r2SCAN meta-GGA predicts that the (11-20) surface plane of AgYOSe (R-3m) (film thickness 5.9 Å) (remark: doubtful: the cells may differ in a second way, such as a distortion that only some of them made, so their differences needn't come from the stated change) has a valence band maximum below the vacuum level of 5.01 eV.
r2SCAN meta-GGA predicts that the (010) surface plane of HgCd2O3 (Imm2) (film thickness 5.4 Å) has a valence band maximum below the vacuum level of 5.59 eV.